PBEsol gives WNi$_2$Al [Fm-3m] a N(E) within ~0.2 eV of E$_F$ of 0.649 states/eV per atom and a Fermi velocity averaged over the Fermi surface of 3.906 10⁵ m/s.
PBEsol predicts that InVC$_2$ [P3m1] (+1% axial strain in the [0001] direction) (remark: doubtful) has a N(E) within ~0.2 eV of E$_F$ of 0.352 states/eV per atom.